Computed values

crystal & symmetry & system & theory & result \\
\hline
CdI₃ & C2, #5 & +1.6% biaxial strain in the (100) plane & r²SCAN & strong-absorption onset (α = 10 μm⁻¹) 2.533 eV; power reflection coefficient at 589 nm 19.83 %; real refractive index (589 nm) 2.606; imaginary part of the refractive index at 589 nm 0.002; real refractive index (193 nm) 2.064; imaginary part of the refractive index at 193 nm 0.839 \\
CuInSb & I4mm, #107 & - & HSE03 & theoretical band gap 0.0 eV \\